DFT results

* Cu2Al3 (P-3m1), free-standing [0001] NW (diameter 1.09 nm), 32 atoms per repeat, as Al19Cu13: r2SCAN mean change in bond length on relaxing from the ideal cut -0.8 %, largest distance between nuclei across the wire 9.3 Å
* Ru2Al3 (I4/mmm), free-standing [100] NW (diameter 0.63 nm), 7 atoms per repeat, as Al4Ru3: r2SCAN (remark: magnetic here, unlike the bulk, perhaps spuriously) mean change in bond length on relaxing from the ideal cut -2.6 %, largest distance between nuclei across the wire 4.5 Å